First-principles data

Formula & Symmetry & Case & Theory & Result & lab value \\
\hline
tetragonal La1 O1 Sb1 Zn1 & P4/nmm, no. 129 & - & r2SCAN meta-GGA & density 6.62 g/cm³; energy above competing phases -70 meV/atom; cohesive energy 4.64 eV/atom & - \\
Fe5GaGe2 & P2/c & - & r2SCAN meta-GGA & density 8.16 g/cm³; energy above competing phases 171 meV/atom; cohesive energy 4.16 eV/atom; states at Fermi level 0.53 per eV per atom & - \\
monoclinic O16 P4 V3 & P2$_{1}$/c, no. 14 & - & r2SCAN+U & density 3.07 g/cm³; energy above competing phases 23 meV/atom & - \\
monoclinic Pt$_{3}$Si & - & - & r2SCAN meta-GGA & density 17.10 g/cm³; energy above competing phases 72 meV/atom; cohesive energy 5.96 eV/atom; states at Fermi level 0.16 per eV per atom & density = 17.56 g/cm³ (α, low-temperature, GePt3 type) \\
orthorhombic H2 Li1 O8 P2 V1 & P2$_{1}$2$_{1}$2, no. 18 & - & r2SCAN+U+rVV10 & density 3.01 g/cm³; energy above competing phases -1 meV/atom & - \\
Hf3AlC & Cmcm & - & r2SCAN meta-GGA & density 11.03 g/cm³; energy above competing phases -10 meV/atom; cohesive energy 6.74 eV/atom; states at Fermi level 0.48 per eV per atom & - \\
chalcopyrite CuBSe2 & I-42d & - & r2SCAN meta-GGA & density 5.71 g/cm³; energy above competing phases 42 meV/atom; cohesive energy 3.97 eV/atom & - \\
half-Heusler LiCdP & - & - & r2SCAN meta-GGA & density 4.42 g/cm³; energy above competing phases -83 meV/atom; cohesive energy 2.58 eV/atom & - \\
Hg2SnSiAs4 & I-4 & - & r2SCAN+rVV10 & density 6.79 g/cm³; energy above competing phases 28 meV/atom; cohesive energy 2.78 eV/atom; states at Fermi level 0.00 per eV per atom & - \\
orthorhombic La1 Pt1 Y2 & Pnma, no. 62 & - & r2SCAN meta-GGA & density 7.15 g/cm³; energy above competing phases 23 meV/atom; cohesive energy 5.19 eV/atom; states at Fermi level 0.80 per eV per atom & - \\
trigonal Ge1 In1 Se3 & P-31m, no. 162 & - & r2SCAN+rVV10 & density 5.50 g/cm³; energy above competing phases -41 meV/atom; cohesive energy 3.48 eV/atom & - \\
monoclinic Ca2 F1 P1 & P2/m, no. 10 & - & r2SCAN meta-GGA & density 2.18 g/cm³; cohesive energy 4.37 eV/atom & - \\
orthorhombic Sr2Si & Pnma & - & r2SCAN+rVV10 & density 3.42 g/cm³; energy above competing phases -37 meV/atom; cohesive energy 3.38 eV/atom & - \\
orthorhombic Cs1 Cu1 S4 Y2 & Cmcm, no. 63 & - & r2SCAN meta-GGA & density 4.29 g/cm³; energy above competing phases -7 meV/atom; cohesive energy 4.98 eV/atom & - \\
triclinic Ba3 Br4 Cl2 & P1, no. 1 & - & r2SCAN+rVV10 & density 4.67 g/cm³; energy above competing phases 3 meV/atom; cohesive energy 4.43 eV/atom & - \\
skutterudite-type NiSb$_{3}$ & - & - & r2SCAN meta-GGA & density 7.26 g/cm³; energy above competing phases 15 meV/atom; cohesive energy 3.20 eV/atom; states at Fermi level 0.63 per eV per atom & - \\
tetragonal Bi1 Pt1 Sc1 & P4/nmm, no. 129 & - & r2SCAN meta-GGA & density 10.72 g/cm³; cohesive energy 4.73 eV/atom; states at Fermi level 0.414 per eV per atom & - \\
tetragonal Ce2 H2 Pb1 & I4/mmm, no. 139 & - & r2SCAN meta-GGA & density 8.16 g/cm³; energy above competing phases -48 meV/atom; cohesive energy 3.82 eV/atom; states at Fermi level 0.23 per eV per atom & - \\
rhombohedral Ba1 I3 Rb1 & R-3, no. 148 & - & r2SCAN meta-GGA & density 3.57 g/cm³; energy above competing phases 43 meV/atom; cohesive energy 3.23 eV/atom & - \\
orthorhombic Ca3 Ni2 O7 & Cmc2$_{1}$, no. 36 & - & r2SCAN meta-GGA & density 4.48 g/cm³; energy above competing phases 61 meV/atom; cohesive energy 5.03 eV/atom & - \\
monoclinic Ca1 Fe1 La1 O6 W1 & Pc, no. 7 & - & r2SCAN+U & density 6.84 g/cm³; energy above competing phases 48 meV/atom & - \\
Ti2S3 & C2/m & no spin & r2SCAN meta-GGA & density 3.65 g/cm³; cohesive energy 5.27 eV/atom; states at Fermi level 0.608 per eV per atom & Ti2S3 (hexagonal): density = 3.71 g/cm³ (theoretical density) \\
tetragonal Li2 Mg1 N2 Zn1 & I-42d, no. 122 & - & r2SCAN meta-GGA & density 3.69 g/cm³; energy above competing phases 0 meV/atom; cohesive energy 3.24 eV/atom & - \\
triclinic Cu1 O8 W2 Zn1 & P1, no. 1 & - & r2SCAN+U & density 7.83 g/cm³; energy above competing phases 10 meV/atom & - \\
In4Ge3O12 & P-1 & - & r2SCAN+rVV10 & density 6.75 g/cm³; energy above competing phases 94 meV/atom; cohesive energy 4.82 eV/atom & - \\
orthorhombic Cd1 Na1 O4 V1 & Cmcm, no. 63 & - & r2SCAN meta-GGA & density 4.44 g/cm³; energy above competing phases -35 meV/atom; cohesive energy 4.80 eV/atom & - \\
TlYSe2 & R-3m & - & r2SCAN+rVV10 & density 6.56 g/cm³; energy above competing phases -57 meV/atom; cohesive energy 4.63 eV/atom & TlYSe2 (monoclinic): density = 6.34 g/cm³ (X-ray) \\
monoclinic Al2 O6 Sr3 & C2/c, no. 15 & - & r2SCAN meta-GGA & density 4.44 g/cm³; energy above competing phases 70 meV/atom; cohesive energy 5.83 eV/atom & - \\
eulytite (Bi$_{4}$Si$_{3}$O$_{12}$) & - & - & r2SCAN+rVV10 & density 6.87 g/cm³; energy above competing phases -18 meV/atom; cohesive energy 5.32 eV/atom & density = 6.6 g/cm³ (eulytite, 298 K, specific gravity) \\
tetragonal Fe2 Si2 Y1 & I4/mmm, no. 139 & - & GGA-PBEsol & density 5.89 g/cm³; energy above competing phases -57 meV/atom; states at Fermi level 0.88 per eV per atom & - \\
rhombohedral Ga3 Se1 & R-3m, no. 166 & - & r2SCAN meta-GGA & density 6.01 g/cm³; energy above competing phases 224 meV/atom; cohesive energy 2.88 eV/atom; states at Fermi level 0.32 per eV per atom & - \\
orthorhombic Al4 C1 O4 & Cmc2$_{1}$, no. 36 & - & r2SCAN+rVV10 & density 2.76 g/cm³; energy above competing phases 26 meV/atom; cohesive energy 6.31 eV/atom & - \\